Simulation summary

crystal & method & remark & log10 of the high-pressure rate constant in s⁻¹ (200 °C) & log10 of the high-pressure rate constant in s⁻¹ (300 °C) & log10 of the high-pressure rate constant in s⁻¹ (400 °C) \\
\hline
gas-phase reaction Hf(NMe2)3(NEt2) → HfH(NMe2)3 + EtN=CHMe & transition-state theory on ωB97M-V//PBE0-D3(BJ) & not checked against measurements; the saddle lies below the separated products & -4.6 & -1.5 & 0.7 \\
gas-phase reaction InH2(OiPr) → InH3 + Me2CO & transition-state theory on ωB97M-V//PBE0-D3(BJ) & not checked against measurements & 2.0 & 3.9 & 5.3 \\
gas-phase reaction SeH(OiPr) → SeH(OH) + propene & transition-state theory on r2SCAN-D4//PBE0-D3(BJ) & not checked against measurements & -8.8 & -4.8 & -2.0 \\
gas-phase reaction ZnMe(iBu) → ZnHMe + Me2C=CH2 & transition-state theory on PBE0-D3(BJ) & not checked against measurements & -6.5 & -3.0 & -0.6 \\